formula; symmetry; method; result
KMnBr3; Pnma; r2SCAN+U+rVV10 shifted to the HSE06 gap; "static refractive index n(0) 1.85; clamped-ion dielectric permittivity ε(∞) 3.43; n(589 nm) 1.89; long-wavelength birefringence 0.014; optical anisotropy Δn (589 nm) 0.016; Abbe no. 32"
Ba6PdSe5; C2/m; r2SCAN+rVV10 shifted to the HSE06 gap; "calculated absorption threshold measured from the band-gap energy 0.11 eV; photon energy at which the direct absorption coefficient reaches 10 μm⁻¹ 2.29 eV; optical absorption coefficient for vertical transitions at a wavelength of 589 nm 0.00 per μm; limiting efficiency of a 0.5-micrometre-thick solar cell based on the direct absorption spectrum 16.8 %"
ordered MgTe0.8S0.2; I-4m2; DFT-HSE06; calculated band gap Eg 3.06 eV
Zr2TiPtN; P4/mmm; DFT-r2SCAN; "real part of the dielectric function at 633 nm 0.41; imaginary part of the dielectric function at 633 nm 18"
TlAs4O6Br; P6/mmm; DFT-HSE06; calculated band gap Eg 4.35 eV
Sr4PdIr2O9; P1; DFT-r2SCAN; "average net Bader charge per Sr atom 1.63 e; average net Bader charge per Pd atom 0.74 e; average net Bader charge per Ir atom 1.62 e; average net Bader charge per O atom -1.16 e"
Pb2VF8; C2/m; r2SCAN+U shifted to the HSE06 gap; "static refractive index n(0) 1.70; clamped-ion dielectric permittivity ε(∞) 2.88; n(589 nm) 1.72; long-wavelength birefringence 0.070; optical anisotropy Δn (589 nm) 0.077; Abbe no. 38"
Sr2Pd2Zn15; R-3m; DFT-r2SCAN; "shear modulus G 39.7 GPa; Young's modulus E 102 GPa; Poisson coefficient 0.28; crystallographic density Dx 7.27 g/cc; bulk modulus (K) 78.1 GPa; universal anisotropy factor AU 0.22"